Simulation summary

Crystal	Space group	Case	Method	Remark	Result
Ga$_5$P$_2$As$_2$Sb(100) slab	No. 5	film thickness 8.9 Å	HSE06	-	valence band maximum below the vacuum level 4.97 eV
ordered InAs$_{0.8}$Sb$_{0.2}$(100) slab	No. 44	film thickness 6.6 Å	HSE06	doubtful: it includes the strain energy of another functional's geometry	E$_{surf}$ 0.53 J m-2
ZrBrCl	No. 160	2D slab, 1L	PET-OMat-S+D3(BJ) (machine-learned potential)	-	cleavage energy 0.31 J m-2
Cr$_2$GaSe$_4$	No. 227	Ar$_{i}^{0}$ defect, 28-atom host supercell	HSE06	-	density of states N(E) averaged over approximately E$_F$ ± 0.4 eV 0.166 states/eV per atom; spin polarization P close to the Fermi level 74.52 %; total spin magnetic moment of the cell 25.56 μ_B; highest spin moment of any atom 3.374 μ_B
VNb$_2$TaO$_8$	No. 10	Sc$_{Nb}$ defect, 1-in-4 replacement	TM	doubtful: it includes the strain energy of another functional's geometry	substitution energy -3.28 eV
In$_3$GaAs$_3$Sb	No. 1	As$_{i}^{0}$ defect, 32-atom host supercell	r2SCAN+D3(BJ)	-	total spin magnetic moment of the cell 1.007 μ_B; highest spin moment of any atom 0.214 μ_B
YZrBi	No. 139	-	r2SCAN	-	density of states N(E) averaged over approximately E$_F$ ± 0.4 eV 0.926 states/eV per atom
La$_3$Rh$_4$Ga$_2$(010) slab	No. 12	film thickness 4.2 Å	PBEsol	-	E$_{surf}$ 1.23 J m-2